Calculated properties

Q: What does RPBE ΔSCF on r2SCAN+rVV10 geometries give for a surface Ir atom (bonded to 9 Ir, and to C of the adsorbate; 1.1 Å below the adsorbate-free surface's top heavy atom) beside intact adsorbed dicobalt hexacarbonyl tert-butylacetylene on p(2×2)-O/Ir(111) (0.25 ML, fcc hollow) (coverage 0.98 per nm²) (remark: its lab check passed, but had no case like this; at best metastable, as a reacted form is lower)?
A: The Ir 4f7/2 core-level binding energy relative to EF (calibrated against one experimental peak) is 60.56 eV and the ΔEB(Ir 4f7/2) relative to the substrate line is -0.24 eV.